{"compound": "C6N4", "space_group": "Pm-3m, no. 221", "method": "r2SCAN", "remark": "doubtful: it includes the strain energy of another functional's geometry", "ΔE (vs. P21/c phase) [meV atom⁻¹]": -260.3}